Simulation summary

At the r²SCAN level, Nb6RhPd [P4/mmm, no. 123] shows a shear modulus of 76 GPa and a Young's modulus of 202 GPa.

At the r²SCAN level, Ca2ZrO4 [P4122, no. 91] shows a shear modulus of 45 GPa and a Young's modulus of 120 GPa.

According to r2SCAN+rVV10, Ba5In4Sb6 [Pmmn, no. 59] has a shear modulus of 23 GPa and a Young's modulus of 57 GPa.

According to r2SCAN+U, BiMnInO5 [Pbam, no. 55] has a shear modulus of 57 GPa and a Young's modulus of 150 GPa.

At the r²SCAN level, calcite-type ScBO3 shows a shear modulus of 86 GPa and a Young's modulus of 222 GPa.

At the r²SCAN level, Ag2MnSiSe4 [Pmn21] shows a shear modulus of 14 GPa and a Young's modulus of 38 GPa.

At the r²SCAN level, Ba3NiO4 [R-3c, no. 167] shows a shear modulus of 36 GPa and a Young's modulus of 94 GPa.

At the r²SCAN level, Ba7In3O2 [Cmmm, no. 65] shows a shear modulus of 18 GPa and a Young's modulus of 45 GPa.